Computed values

At the DD-RSH-CAM level, a Ca-on-Na substitution (Ca_Na) in Na₂CuH₃ (space group Cmce, orthorhombic) (site 8f at 0 0.15 0.57) shows a transition level above valence band (+1/-1) of 3.73 eV and a transition level below conduction band (+1/-1) of 1.07 eV.